DFT results

Formula  Symmetry  Case  Theory  Remark  Surface energy [J/m²]
C54 TiSi2  Fddd  (100) surface, 6.0 Å film  DFT-LDA  doubtful: it includes the strain energy of another functional's geometry  2.5